{"compound": "ZrTi2W intermetallic", "space_group": "P4/mmm", "method": "DFT-r2SCAN", "volume-specific absorption cross-section σ_abs/V of a small sphere in H₂O (400–700 nm) [μm²/μm³]": 14, "volume-specific absorption cross-section σ_abs/V of a small sphere in H₂O (700–1350 nm) [μm²/μm³]": 4.7}